Computed values

PET-OMAD-S (machine-learned potential) predicts that hafnium zirconium nitride (HfZr5N6) (C2/m, No. 12) has a B0 of 246 GPa.

SevenNet-l3i5 (machine-learned potential) gives hafnium zirconium vanadium nitride (HfZrVN3) (Imm2, No. 44) a B0 of 251 GPa.